Computed values

LDA run on ZrCoNiSi2 (I-4m2), +2% uniaxial strain along [001] finished: density of states within about 0.2 eV of the Fermi level = 0.834 states/eV per atom, spin polarisation near the Fermi level = 2.99 %, largest spin moment on one atom = 0.122 μB